First-principles data

| formula | symmetry | system | method | remark | result |
|---|---|---|---|---|---|
| Ru2CoAl2 | I4/mmm | - | PBEsol+DMFT | - | largest persistent d-electron local moment in the paramagnet 1.475 Bohr magnetons; max. instantaneous d moment 1.881 Bohr magnetons; quasiparticle mass enhancement 3.022 |
| MnTa2S4Se2 | P3m1 | vanadium at the Ta position (site 1 of 2), site fraction 1/8 | PBEsol+DMFT | not the ground state | largest persistent d-electron local moment in the paramagnet 2.674 Bohr magnetons; max. instantaneous d moment 3.045 Bohr magnetons |
| CsCl-type SmRh | - | - | PBEsol+DMFT | - | largest persistent d-electron local moment in the paramagnet 0.073 Bohr magnetons; max. instantaneous d moment 1.194 Bohr magnetons; quasiparticle mass enhancement 1.100 |
| CaCo3Ga2 | P6/mmm | - | PBEsol+DMFT | - | largest persistent d-electron local moment in the paramagnet 0.558 Bohr magnetons; max. instantaneous d moment 1.463 Bohr magnetons |
| MgCo6GaC2 | Fm-3m | neutral Ga vacancy, supercell size: 40 atoms | PBEsol+DMFT | - | largest persistent d-electron local moment in the paramagnet 0.450 Bohr magnetons; max. instantaneous d moment 1.471 Bohr magnetons |
| NiPtSi4 | P4/mmm | - | PBEsol+DMFT | - | largest persistent d-electron local moment in the paramagnet 0.010 Bohr magnetons; max. instantaneous d moment 0.981 Bohr magnetons; quasiparticle mass enhancement 1.032 |
| Ti2GaN | P63/mmc | vanadium at the Ga position, site fraction 1/8 | PBEsol+DMFT | - | largest persistent d-electron local moment in the paramagnet 2.018 Bohr magnetons; max. instantaneous d moment 2.651 Bohr magnetons |
| Fe2Pd8Al | C2/m | (001) surface, 5.8 Å film | PBEsol+DMFT | - | largest persistent d-electron local moment in the paramagnet 3.053 Bohr magnetons; max. instantaneous d moment 3.135 Bohr magnetons |
| Sr4MnRe3Si4 | I-42m | - | PBEsol+DMFT | not the ground state | largest persistent d-electron local moment in the paramagnet 3.283 Bohr magnetons; max. instantaneous d moment 3.475 Bohr magnetons |
| Ta4Au | - | film with its surfaces parallel to the (001) planes, approximately 11 Å thick, {110} in cubic notation, with niobium replacing the outermost tantalum | PBEsol+DMFT | - | largest persistent d-electron local moment in the paramagnet 0.096 Bohr magnetons; max. instantaneous d moment 1.760 Bohr magnetons; quasiparticle mass enhancement 1.063 |
| TiCoNiCu | - | film with its surfaces parallel to the (110) planes, with a thickness of about 8 Å | PBEsol+DMFT | - | largest persistent d-electron local moment in the paramagnet 0.349 Bohr magnetons; max. instantaneous d moment 1.633 Bohr magnetons; quasiparticle mass enhancement 1.441 |
| MnB2SnO6 | R-3 | - | PBEsol+DMFT | - | largest persistent d-electron local moment in the paramagnet 4.872 Bohr magnetons; max. instantaneous d moment 4.885 Bohr magnetons |